formula  space group  case  theory  remark  result  experimental value
SnGe2SiO8  Pm  -  PBE  -  computed band gap 1.73 eV  -
phi-AgIn2  I4/mcm  (101) slab, 4.4 Å film  PW91  -  computed band gap 0.00 eV  bulk AgIn2 (C16, I4/mcm): band gap = 0 eV (a metal, no gap)
Sb2PS2  C2/m  -  PBEsol  -  mean bond length at the P site for 3-fold coordination 2.478 Å  -
scandium aluminum oxide (ScAlO3)  R3c  -  PBE  -  computed smallest valence-to-conduction band gap at the same k-point 4.800 eV  -
D022 VAl3  -  (100) slab, 3.7 Å film  PBEsol  -  density of electronic states g(E) within roughly 0.2 eV on either side of the Fermi level 0.793 states/eV per atom; electron spin polarization in an energy window around E_F -8.34 %; largest local magnetic moment (spin contribution) 1.240 Bohr magnetons  -
TeO2  -  (001) film, about 9 Å thick, with Se for the outermost Te  PBEsol  -  IP 6.13 eV  -
intermetallic K2Ga3  I4/mmm  -  vdW-DF-cx  -  enthalpy of formation -0.22 eV per atom  -
SnCuO2  P4mm  -  PBEsol+D3(BJ)  doubtful: it includes the strain energy of another functional's geometry  enthalpy of formation -0.85 eV per atom  -
GeBiSbSe4  R3m  sheet, 1 layer  LDA  doubtful  work function 5.80 eV  -
TiCoSb  R3m  Fe substituting for Co, under -2% of biaxial strain in the (111) plane (on the ordered crystal's own axes), 12.5% Fe  PBEsol  -  length of lattice vector a 4.031 Å; lattice constant c 10.30 Å; doped-site bond distance d_avg, averaged over the 8 nearest neighbours 2.496 Å; relative variation of the volume per atom 0.461 %  -
MoSi3C4  Cm  neutral Si-on-C antisite (Si(C)) (site 8 of 8), 32-atom cell  PBE  -  density of electronic states g(E) within roughly 0.4 eV on either side of the Fermi level 0.229 states/eV per atom  -
SnGe2S3Se3  P31m  sheet, 1 layer  LDA  doubtful  E_vac − E_CBM 5.70 eV  -
AgPS3  C2/m  (010) slab, 13.5 Å film  RPBE  -  IP 5.12 eV  -
BiCuSeO  P4/nmm  (100) slab, 3.9 Å film  LDA  -  IP 3.98 eV  -
Si9C  R3m  N-on-C substitution (N(C)), 1 in 4  r2SCAN  doubtful  density of electronic states g(E) within roughly 0.4 eV on either side of the Fermi level 0.097 states/eV per atom  -
hexagonal ZnTe  P63mc  (11-20) slab, 6.5 Å film  HSE06  -  E_vac − E_CBM 3.17 eV  ZnTe (F-43m): electron affinity = 3.5 eV (approximate value)
Sc3B5AsP7  Pm  -  PET-OMat-S (machine-learned potential)  -  Voigt–Reuss–Hill shear modulus 40.48 GPa; Hill Young's modulus E_H 98.31 GPa; maximum zone-centre vibrational frequency of the computational cell 805.4 1/cm; ΔE_mix vs. Pm Sc3B5As8 and Pm Sc3B5P8 21.75 meV atom⁻¹  -
Mg2SnSiN4  I-4  neutral Mg-on-Sn antisite (Mg(Sn)), 32-atom cell  SCAN  -  total spin magnetic moment of the cell 2 Bohr magnetons; largest local magnetic moment (spin contribution) 0.258 Bohr magnetons  -
α-Si3N4  -  S-on-N substitution (S(N)) (site 2 of 4), 1 in 16  MACE-MPA-0 (machine-learned potential)  -  substitution energy E_sub 3.66 eV  -
ordered Ba0.5Sr0.5Si6  Amm2  -  LDA  -  theoretical density 3.518 g cm⁻³; ⟨d_NN⟩ 2.488 Å; length of lattice vector a 11.65 Å; cell parameter along the b axis 4.460 Å; lattice constant c 10.21 Å; mean bond length at the Sr site for 18-fold coordination 3.357 Å  -
VB  -  (001) film, about 9 Å thick, with W for the outermost V  PBE  -  ⟨d_NN⟩ 2.005 Å; distance between the outermost atomic planes 7.448 Å; substituent–host NN distance in the slab 2.217 Å  -
In4PN3  P-43m  neutral In-on-P antisite, 32-atom cell  PBE  doubtful: the moment doesn't fit the electron count, so bands are partly filled on this k-mesh  total spin magnetic moment of the cell 2.965 Bohr magnetons; largest local magnetic moment (spin contribution) 0.442 Bohr magnetons  -
zirconium nitride (Zr3N4)  I-43d  neutral Zr vacancy (V(Zr)), 28-atom cell, N-rich  r2SCAN  doubtful: it includes the strain energy of another functional's geometry  formation energy E_f 8.17 eV  -
ordered In0.5Al0.5N  I-42d  -  HSE06@PBE  -  computed widest band gap in the vicinity of the Fermi level 2.514 eV; computed E_LUMO − E_HOMO 2.514 eV  In0.5Al0.5N (alloy, wurtzite, P63mc): optical gap = 2.56 eV (film, sputtered on sapphire, degenerate n-type 10^20-10^21 cm-3, Burstein-Moss shifted)
rutile GeO2  P42/mnm  (100) surface, 4.5 Å film  LAK  doubtful: it includes the strain energy of another functional's geometry  surface energy 1.20 J m-2  -
HfZr2Se6  R-3  sheet, 1 layer  LDA  -  IP 5.82 eV  -
ordered In0.8Ga0.2P  Imm2  -  PBEsol  -  m_h* (harmonic average over directions) 0.133 m_0; Voigt–Reuss–Hill shear modulus 35.36 GPa; Hill Young's modulus E_H 90.78 GPa; ν_H 0.284; empirically estimated Vickers hardness 5.339 GPa  -
2H-AlN  -  (10-10) slab, 10.8 Å film  r²SCAN+rVV10  doubtful: it includes the strain energy of another functional's geometry  surface energy 2.61 J m-2  -
1T-HfS2  P-3m1  sheet, 5 layers  MS2  -  IP 6.47 eV  -
Ba2CaNBi  P4/mmm  -  LDA  -  computed band gap 0.00 eV  -
barium strontium zirconium oxide (BaSrZr2O6)  I-42m  (100) slab, 11.6 Å film  PBEsol  -  surface energy 1.17 J m-2  -
ordered Ge0.75Si0.25O2  R-3  Sb-on-Ge substitution (Sb(Ge)), 1 in 6  SevenNet-l3i5 (machine-learned potential)  -  substitution energy E_sub 0.78 eV  -